Simulation summary

compound, case, functional, remark, result
"AlH2–acac bond cleavage in AlH2(acac)*, leaving AlH2* and acac*, on Ir(111)", acac: acetylacetonate, optB88-vdW//rev-vdW-DF2, "the same calculation in rev-vdW-DF2 missed its lab check; a bond is so stretched that an adsorbate may be little more than its pieces; the barrier may be far too high, as the path may not begin at the reactant's lowest pose", activation energy from the adsorbed reactant 2.51 eV
the reaction Rh(C2H4)2(Cp)* → Rh(C2H4)(Cp)* + C2H4* on Rh(111) precovered with 5.1 O per nm², 1.57 nm² cell, RPBE//rev-vdW-DF2, "only an estimate, as no saddle converged", "activation energy from the adsorbed reactant 1.81 eV; E_TS(covered) − E_TS(clean), both relative to the gas phase 0.02 eV"
cleavage of one Mo–N(CH3)2 bond in adsorbed Mo((CH3)3CN)2(N(CH3)2)2 to give Mo((CH3)3CN)2(N(CH3)2)* + N(CH3)2* on the Mo(321) slab precovered by 5.4 CH3 species per nm², surface cell area 1.67 nm², RPBE//rev-vdW-DF2, "the layer rearranges into a higher form than its reference, and a lower one may exist; an adsorbed state may be short-lived; the barrier may be far too high, as the path may not begin at the reactant's lowest pose; the saddle has no imaginary mode on a rigid slab; the search may have missed a lower arrangement of the layer; the reactant is unbound in this method, so this means little", activation energy from the adsorbed reactant 1.21 eV